1. intermetallic CaAlSn5 (Cmc2_1): r²SCAN mean atomic volume 29.7 Å³/atom